Formula; Space group; Case; Method; Remark; Result
ordered InAs₀.₂Sb₀.₈; Cm, No. 8; (010)-oriented surface, 6.8 Å film; r²SCAN; -; computed smallest valence-to-conduction band gap at the same k-point 0.770 eV
ordered LaIn₀.₂Al₀.₈; P4/mmm, No. 123; Pb atom occupying an Al lattice site (Pb_Al) (site 2 of 2), 1 in 16; r²SCAN; -; average DOS within approximately ±0.4 eV of the Fermi level 0.493 states/eV per atom
NaCd₄As₃; R3̄m, No. 166; (112̄0)-oriented surface, 4.4 Å film; GGA-PBEsol; -; electron affinity 3.91 eV
BaAl₂Se₂Te₂; Cccm, No. 66; -; MACE-MPA-0 (machine-learned potential); -; formation enthalpy -1.10 eV atom⁻¹
Bi₁₀Te₃; R3̄m, No. 166; neutral Bi vacancy (V_Bi) (site 2 of 5), 52-atom cell, Bi-rich; r2SCAN+D3(BJ); -; energy of formation 1.73 eV
BaTl₂S₂; R3̄m, No. 166; Zn atom occupying a Tl lattice site (Zn_Tl), 1 in 14; r2SCAN+rVV10; -; "a-axis lattice constant 4.401 angstrom; c 26.99 angstrom; doped-site bond distance d_avg, averaged over the 3 nearest neighbours 2.422 angstrom; per-atom volume change ΔV/V_0 -2.330 %"
ordered Mg₀.₂Zn₀.₈O; R3m, No. 160; Cl atom occupying an O lattice site (Cl_O) (site 2 of 5), 1 in 20; r²SCAN; doubtful; substitutional energy 2.76 eV
YSc₆GaN₈; Pmm2, No. 25; As atom occupying a N lattice site (As_N) (site 4 of 8), 1 in 16; GGA-PBEsol; -; computed energy gap between occupied and unoccupied states 0.000 eV